Crystal, Symmetry, Case, Theory, E_strain [meV/atom], ⟨σ_∥⟩ (tension positive) [GPa]
cubic Cs2MoNaF6, No. 225, biaxially strained by -2.4% in the (111) plane, PET-OMat-S (machine-learned potential), 4.664, -1.763